Calculated properties

Compound  Space group  System  Method  Remark  Result
ZnPd2Sr  C2/m, no. 12  neutral point defect Zn(i), 36 atoms/cell  HSE06  -  DOS near E_F (about ±0.4 eV) 0.279 states/eV per atom
MoAl4  Cm  -  rev-vdW-DF2  -  DOS near E_F (about ±0.4 eV) 0.366 states/eV per atom
ordered YTa0.5Nb1.5Ge2  C222, no. 21  -  r2SCAN  -  DOS near E_F (about ±0.4 eV) 0.300 states/eV per atom; ΔH_mix relative to YTa2Ge2 (I4/mmm) and YNb2Ge2 (I4/mmm) 0.213 meV per atom
Cu3AsS4  P-43m, no. 215  point defect In(As), 1 in every 4 substituted  r2SCAN+SOC  -  DOS near E_F (about ±0.4 eV) 0.413 states/eV per atom
AlCo2Si2  P-3m1, no. 164  point defect Ge(Co), 1 in every 12 substituted  HSEsol  -  DOS near E_F (about ±0.4 eV) 0.146 states/eV per atom
MgPt3  Cmmm  -  r2SCAN+rVV10  -  DOS near E_F (about ±0.4 eV) 0.625 states/eV per atom
Ga4V2Zr  I4/mmm, no. 139  -  LAK  -  DOS near E_F (about ±0.4 eV) 0.423 states/eV per atom
VTi5C3  Cmmm, no. 65  neutral point defect Va(Ti) (site 3 of 4), 36 atoms/cell  LDA  -  DOS near E_F (about ±0.4 eV) 0.743 states/eV per atom
ordered Zr0.5Ti0.5NbN2  P3m1, no. 156  point defect O(N) (next to 3 Nb and 3 Ti), 1 in every 16 substituted  r2SCAN  -  DOS near E_F (about ±0.4 eV) 0.284 states/eV per atom
Ag2Au  I4/mmm, no. 139  point defect Pd(Ag), 1 in every 18 substituted  MVS  doubtful  DOS near E_F (about ±0.4 eV) 0.242 states/eV per atom
Cu3Co3Ni5  Cm, no. 8  -  PBEsol  -  DOS near E_F (about ±0.4 eV) 1.169 states/eV per atom; spin polarization P close to the Fermi level -64.87 %; largest on-site spin moment 1.699 μ_B; ΔH_mix relative to Ni5Cu6 (C2/m) and Ni5Co6 (C2/m) 58.66 meV per atom
Al3AgCo  P3m1, no. 156  point defect Sn(Al) (8-fold site), 1 in every 18 substituted  r2SCAN  -  DOS near E_F (about ±0.4 eV) 0.275 states/eV per atom
In2ZnAu7Sb2  Fmmm, no. 69  point defect Cu(Au) (6-fold site), 1 in every 14 substituted  vdW-DF2  -  DOS near E_F (about ±0.4 eV) 0.376 states/eV per atom
ordered Cu2CdSiTe3.5Se0.5  P1, no. 1  -  r2SCAN  -  DOS near E_F (about ±0.4 eV) 0.230 states/eV per atom; ΔH_mix relative to Cu2CdSiTe4 (Aem2) and Cu2CdSiSe4 (Aem2) 6.404 meV per atom
Ca2RhAl3  R-3m  neutral Ca-on-Al antisite, 24-atom cell  PBEsol  -  DOS near E_F (about ±0.4 eV) 0.535 states/eV per atom
In3Cu8Ag  Cm, no. 8  neutral point defect Va(In) (next to 1 Ag, 12 Cu and 3 In), 36 atoms/cell  HSE12s  -  DOS near E_F (about ±0.4 eV) 0.288 states/eV per atom
NiPdCo  P3m1, no. 156  -  AM05  -  DOS near E_F (about ±0.4 eV) 1.219 states/eV per atom; spin polarization P close to the Fermi level -60.65 %; largest on-site spin moment 1.805 μ_B
Co2ZrSi2  I4/mmm  In substituting for Co, 25% In  WC  -  DOS near E_F (about ±0.4 eV) 0.551 states/eV per atom
Ga5FeZr  P4/mmm, no. 123  neutral point defect Va(Ga) (12-fold site), 28 atoms/cell  r2SCAN  -  DOS near E_F (about ±0.4 eV) 0.406 states/eV per atom
GaZnAg  P3m1, no. 156  point defect Al(Ga), 1 in every 9 substituted  r2SCAN  doubtful  DOS near E_F (about ±0.4 eV) 0.329 states/eV per atom
VMo2WTe8  Pmm2, no. 25  point defect Cl(Te) (site 3 of 4), 1 in every 16 substituted  r2SCAN+rVV10  -  DOS near E_F (about ±0.4 eV) 0.190 states/eV per atom; spin polarization P close to the Fermi level -30.03 %; total spin magnetic moment of the cell 0.999 μ_B; largest on-site spin moment 1.301 μ_B
Al7Ag  R-3m, no. 166  neutral point defect H(i), 32 atoms/cell  PBEsol  -  DOS near E_F (about ±0.4 eV) 0.345 states/eV per atom
Co2FeAlMn4C8  C2, no. 5  -  PBEsol  -  DOS near E_F (about ±0.4 eV) 0.633 states/eV per atom; spin polarization P close to the Fermi level -0.85 %; ΔH_mix relative to Mn2FeCoC4 (I-4) and Mn2AlCoC4 (I-4) -1.628 meV per atom
TaMoN  P4/nmm  Li substituting for Mo, 25% Li  N12  -  DOS near E_F (about ±0.4 eV) 0.423 states/eV per atom